DFT results

Calculations on C22H18B2 (space group P21/c) (at 8 GPa) with r2SCAN0 yield a computed direct band gap of 3.336 eV.
With AM05, we obtain for HgCdMg2SeTe3 (space group Pm, No. 6) a computed direct band gap of 0.986 eV.
In experiments on unstrained ZnSnP2 (chalcopyrite, I-42d), the band gap is 1.45 eV. With SG4, we obtain for chalcopyrite zinc tin phosphide (+2% biaxial strain in the (110) plane) a computed direct band gap of 0.578 eV.
Calculations on yttrium disulfide (YS2) (space group C2/m, No. 12) (on the lattice of LuS2) with TASK yield a computed direct band gap of 2.916 eV.
Experimentally, Xe (fcc, Fm-3m) at ambient pressure has a band gap of 9.3 eV. Calculations on xenon (Xe) (space group P6_3/mmc, No. 194) (at 1.5 GPa) with EV93 yield a computed direct band gap of 7.227 eV.
With HSE06, we obtain for Zn2PbSe4 (space group I-4) a computed direct band gap of 0.857 eV.
With HSE06, we obtain for InK2CsBr4 (space group I4/mmm, No. 139) (at 4 GPa) a computed direct band gap of 2.788 eV and a hole effective mass (harmonic mean over directions) of 0.328 m₀.
Calculations on SnPbS2 (space group Amm2, No. 38) (+0.5% biaxial strain in the (001) plane) with HSE06 yield a computed direct band gap of 1.328 eV.
With r2SCAN+D4, we obtain for C6Cl2N2S4 (space group P2_1/c, No. 14) a computed direct band gap of 0.979 eV.
With PBEsol, we obtain for Sn2MgO3 (space group P3m1, No. 156) a computed direct band gap of 1.153 eV.
With rev-vdW-DF2, we obtain for Sn5MgO6 (space group P4mm, No. 99) (-2% biaxial strain in the (001) plane) a computed direct band gap of 1.474 eV.
Calculations on CdHg3Te4 (space group Pmn21) (-1.5% biaxial strain in the (001) plane) with HSE06 yield a computed direct band gap of 0.329 eV.